Computed values

| Formula | Symmetry | System | Theory | Cell volume per atom [Å³/atom] |
|---|---|---|---|---|
| Bi₂InTl | P3m1 | at 6 gigapascals | GGA-PBEsol | 34.3 |